Computed values

compound  space group  system  functional  remark  result
rhombohedral Ta₄W  R-3m, #166  -  AM05  -  lowest zone-center optical phonon frequency (negative if imaginary) 134.7 1/cm
RhPd3Zn4  P4/mmm  -  DFT (PBEsol)  -  lowest zone-center optical phonon frequency (negative if imaginary) 81.69 1/cm
cubic MgHfPd₂  Fm-3m, #225  biaxially strained by +3% in the (111) plane, cell otherwise fixed  HSE06 hybrid DFT  -  lowest zone-center optical phonon frequency (negative if imaginary) 70.57 1/cm
rhombohedral KTlI₂  R3m, #160  -  r2SCAN meta-GGA  -  lowest zone-center optical phonon frequency (negative if imaginary) 39.86 1/cm; mean electronic dielectric constant ε_∞ 3.665; n_avg (long-wavelength limit, mean over directions) 1.914; n_e − n_o -0.006
monoclinic Ta₂Ru₂IrCo₃  C2/m, #12  -  PET-OMat-S (machine-learned potential)  -  lowest zone-center optical phonon frequency (negative if imaginary) 74.93 1/cm
kesterite Cu₂ZnSiS₄  -  -  r2SCAN meta-GGA  -  lowest zone-center optical phonon frequency (negative if imaginary) 80.16 1/cm; lattice thermal conductivity at 300 K, averaged over x, y and z 6.547 W/(m·K); κ_L perpendicular to c at 300 K 6.406 W/(m·K); κ_L along the c axis at 300 K 6.830 W/(m·K); isotropic average of the lattice thermal conductivity tensor at 300 K in the absence of isotopic disorder 6.597 W/(m·K)
monoclinic Ca₃Hg₂P₄  C2/m, #12  fixed Ca₃Zn₂P₄ cell  DFT (PBEsol)  doubtful: differences from other cells or methods may come from unequal k-meshes, smearings or other settings  lowest zone-center optical phonon frequency (negative if imaginary) 60.10 1/cm
tetragonal Mg₂CdHgSe₄  I-4, #82  -  HISS+SOC  -  lowest zone-center optical phonon frequency (negative if imaginary) 45.05 1/cm
tetragonal TaPt₂  I4/mmm, #139  -  HISS+SOC  -  lowest zone-center optical phonon frequency (negative if imaginary) 120.7 1/cm
rhombohedral MnHfO₃  R-3, #148  -  HSE06 hybrid DFT  -  lowest zone-center optical phonon frequency (negative if imaginary) 117.7 1/cm
In4AsSb3  Pmm2  +2% biaxial strain in the (001) plane, other dimensions held  DFT (PBEsol)  -  lowest zone-center optical phonon frequency (negative if imaginary) 39.41 1/cm
monoclinic TaMnTe₄  P2/m, #10  -  r2SCAN+rVV10  -  lowest zone-center optical phonon frequency (negative if imaginary) 47.61 1/cm
tetragonal K₂TeBr₄  I4/mmm, #139  -  r2SCAN meta-GGA  -  lowest zone-center optical phonon frequency (negative if imaginary) 39.81 1/cm; mean electronic dielectric constant ε_∞ 3.384; n_avg (long-wavelength limit, mean over directions) 1.840; n_e − n_o -0.375
trigonal KLiCdS₂  P3m1, #156  -  DFT (PBEsol)  -  lowest zone-center optical phonon frequency (negative if imaginary) 80.66 1/cm; mean electronic dielectric constant ε_∞ 4.631; lattice thermal conductivity at 300 K, averaged over x, y and z 2.405 W/(m·K); κ_L perpendicular to c at 300 K 2.734 W/(m·K); κ_L along the c axis at 300 K 1.747 W/(m·K); isotropic average of the lattice thermal conductivity tensor at 300 K in the absence of isotopic disorder 2.426 W/(m·K)
trigonal MoTaCN  P31m, #157  -  PET-OMat-S (machine-learned potential)  -  lowest zone-center optical phonon frequency (negative if imaginary) 128.2 1/cm
orthorhombic ZrRhNiCu  Pmmm, #47  -  MACE-MPA-0 (machine-learned potential)  -  lowest zone-center optical phonon frequency (negative if imaginary) 134.0 1/cm
Be2Cd2SeS3  Pm  -  DFT (PBEsol)  -  lowest zone-center optical phonon frequency (negative if imaginary) 49.16 1/cm; mean electronic dielectric constant ε_∞ 6.183; n_avg (long-wavelength limit, mean over directions) 2.486
tetragonal Mg₂GeSiAs₄  I-4, #82  -  PET-OMat-S (machine-learned potential)  -  lowest zone-center optical phonon frequency (negative if imaginary) 72.35 1/cm
tetragonal Hf₃Zn₂In  P4/mmm, #123  +0.5% uniaxial strain parallel to [001]  HSE06 hybrid DFT  -  lowest zone-center optical phonon frequency (negative if imaginary) 61.15 1/cm
chalcopyrite CdGeP2  I-42d  -3% biaxial strain in the (110) plane  DFT-LDA  -  lowest zone-center optical phonon frequency (negative if imaginary) 53.20 1/cm
hcp Au  P6₃/mmc, #194  -  SG4  -  lowest zone-center optical phonon frequency (negative if imaginary) 42.45 1/cm
ScTaIr2  Pm  -  DFT (PBEsol)  -  lowest zone-center optical phonon frequency (negative if imaginary) 66.28 1/cm
Hg2Cd3S4Se  R3m  +3% biaxial strain in the (0001) plane  DFT (PBEsol)  -  lowest zone-center optical phonon frequency (negative if imaginary) 21.58 1/cm
trigonal RbCdYF₆  P312, #149  fixed RbCdBiF₆ cell  r2SCAN meta-GGA  -  lowest zone-center optical phonon frequency (negative if imaginary) 64.81 1/cm; mean electronic dielectric constant ε_∞ 1.951; n_avg (long-wavelength limit, mean over directions) 1.397; n_e − n_o -0.065
tetragonal Sc₄Zr₂In₂ON  I4/mmm, #139  -  DFT (PBEsol)  -  lowest zone-center optical phonon frequency (negative if imaginary) 90.17 1/cm
wurtzite MgSe  P6₃mc, #186  +2.4% biaxial strain parallel to (10-10)  DFT (PBEsol)  -  lowest zone-center optical phonon frequency (negative if imaginary) 53.47 1/cm; lattice thermal conductivity at 300 K, averaged over x, y and z 17.75 W/(m·K); κ_L perpendicular to c at 300 K 17.03 W/(m·K); κ_L along the c axis at 300 K 19.21 W/(m·K); isotropic average of the lattice thermal conductivity tensor at 300 K in the absence of isotopic disorder 19.07 W/(m·K)
orthorhombic Mo₂TaNbC₄  Pmmm, #47  -  PET-OMAD-S (machine-learned potential)  -  lowest zone-center optical phonon frequency (negative if imaginary) -74.93 1/cm
2H-GaS  -  -  rVV10  -  lowest zone-center optical phonon frequency (negative if imaginary) 24.03 1/cm
monoclinic MoTeS₄  P2/m, #10  +3% biaxial strain parallel to (100)  r2SCAN+rVV10  -  lowest zone-center optical phonon frequency (negative if imaginary) 77.03 1/cm
orthorhombic MoRu₇  Fmm2, #42  -  GFN1-xTB (tight binding)  -  lowest zone-center optical phonon frequency (negative if imaginary) 81.59 1/cm
orthorhombic BaCaAg₂Sn₂  Imm2, #44  biaxially strained by -2.25% in the (100) plane, cell otherwise fixed  r2SCAN meta-GGA  -  lowest zone-center optical phonon frequency (negative if imaginary) 51.81 1/cm
monoclinic AuPS₂  Cm, #8  +0.8% uniaxial strain parallel to [001]  HSE06+D3  -  lowest zone-center optical phonon frequency (negative if imaginary) 93.42 1/cm